Task: estimate the v2-sregTM result for Mg_Mn in MnPdCu4 (space group F-43m) (1 of 4 replaced).
Answer: mean density of states in a window of roughly ±0.4 eV centred on EF 0.431 states/eV per atom, spin polarisation in the vicinity of the Fermi level -14.16 %, total spin magnetic moment of the cell 13.24 μ_B and max. atomic spin moment ms 4.000 μ_B

Task: estimate the PBEsol+DMFT result for Hf substituting for La in LaRuFeP2 (space group I-4m2) (1 in 5).
Answer: maximum dynamically screened moment of a d shell in the paramagnetic state 0.195 μ_B and maximum instantaneous local moment of a d shell 1.693 μ_B

Q: What does MACE-MPA-0 (machine-learned potential) give for CuAgB2Se4 (space group I-4)?
A: The Debye temperature (elastic) is 265.3 K.

Q: What does PET-MAD-S 1.6 (machine-learned potential) give for Ga_i (q = 0) in Ga2Al2AsSb3 (space group Cm) (48-atom host supercell, chemical potentials taken from the elemental phases)?
A: The E_form is 1.47 eV.

Q: What does HSE06+D3 give for a sheet of HfPt2S3Se3 (space group Cm) (2 layers)?
A: The computed bandgap energy is 1.26 eV.

Q: What does r2SCAN+SOC give for V_Hf (q = 0) in HfRh2Ga (space group I4/mmm) (32-atom host supercell, chemical potentials taken from the elemental phases)?
A: The E_form is 3.69 eV.

Task: estimate the GGA-PBEsol result for MgZnPb6S8 (space group P-1).
Answer: average nearest-neighbor distance around Zn (CN = 6) 2.629 Å

Q: What does GGA-PBEsol give for a neutral N vacancy in KH2N (space group P21212) (32-atom cell) (remark: doubtful: the cell isn't fully relaxed)?
A: The total spin magnetic moment of the cell is 0.593 μ_B and the max. atomic spin moment ms is 0.013 μ_B.

Q: What does HSE06 hybrid DFT give for Zn_Al in rhombohedral LaAlO3 (1 of 14 replaced) (remark: doubtful: it includes the strain energy of another functional's geometry)?
A: The substitutional energy is 7.38 eV.

Q: What does r2SCAN meta-GGA give for Sc2Cu2Zn (space group P4/mbm)?
A: The computed bandgap energy is 0.00 eV.

Task: estimate the HSE06 hybrid DFT result for K_Sr in SrTa3O6 (space group R3m) (1 of 5 replaced) (remark: doubtful: the cell isn't fully relaxed).
Answer: substitutional energy -0.01 eV

Q: What does HSE06 hybrid DFT give for Cd substituting for Cu in Ba2AuCuAs2 (space group P-6m2) (1 in 4)?
A: The mean density of states in a window of roughly ±0.4 eV centred on EF is 0.266 states/eV per atom.

Q: What does r2SCAN meta-GGA give for V_Fe (q = 0) (site 4 of 4) in Sc3TiFe8 (space group R3m) (calculated in a cell of 36 atoms) (remark: doubtful)?
A: The average nearest-neighbor outward relaxation at the defect site is -0.013 Å and the maximum change in position of a host atom is 0.081 Å.

Task: estimate the HSE06 hybrid DFT result for In2O3 (space group R-3).
Answer: computed smallest valence-to-conduction band gap at the same k-point 2.787 eV
In experiments on In2O3 (Ia-3), the optical gap is 3.7 eV.

Q: What does HISS give for BaCa2P2 (10-11) (space group P-3m1) (t_film = 3.6 Å)?
A: The computed bandgap energy is 1.99 eV.

Q: What does MACE-MPA-0 (machine-learned potential) give for V2MoCr (110) (space group Fm-3m) (t_film = 10.5 Å)?
A: The specific surface energy is 2.58 J/m^2.

Q: What does HSE06 hybrid DFT give for SnGeO4 (001) (space group Pmmm) (t_film = 9.8 Å)?
A: The computed bandgap energy is 2.61 eV.

Task: estimate the GGA-PBEsol result for Au4InSi (100) (space group P-1) (t_film = 8.9 Å) (remark: doubtful: the cells may differ in a second way, such as a distortion that only some of them made, so their differences needn't come from the stated change).
Answer: electron work function 4.79 eV

Q: What does DFT-LDA give for Se_Cr (q = 0) in Cr4GeSe8 (space group F-43m) (calculated in a cell of 26 atoms)?
A: The mean density of states in a window of roughly ±0.4 eV centred on EF is 0.271 states/eV per atom, the spin polarisation in the vicinity of the Fermi level is 50.92 %, the total spin magnetic moment of the cell is 19.95 μ_B and the max. atomic spin moment ms is 3.223 μ_B.

Q: What does PET-MAD-S 1.6+D3(BJ) (machine-learned potential) give for a freestanding sheet of ZnTe (space group R-3m) (3L)?
A: The cleavage energy Ecl is 0.32 J/m^2.

Task: estimate the r2SCAN meta-GGA result for Pd_B in c-BN (1 of 27 replaced).
Answer: a 3.663 Å, mean dopant-site bond length (CN = 4) 1.899 Å and volume change per atom 4.495 %

Q: What does PET-OMAD-S (machine-learned potential) give for H_i (q = 0) in YRu2Zn2C (space group P4/mmm) (24-atom host supercell, chemical potentials taken from the elemental phases)?
A: The E_form is -0.01 eV.

Task: estimate the TASK result for GaAl2BP4 (11-20) (space group P3m1) (t_film = 9.2 Å).
Answer: electron affinity (EA) 3.61 eV

Task: estimate the GGA-PBEsol result for CsMnBiCl6 (11-20) (space group P312) (t_film = 3.4 Å).
Answer: net magnetic moment μ 0.56 Bohr magnetons per atom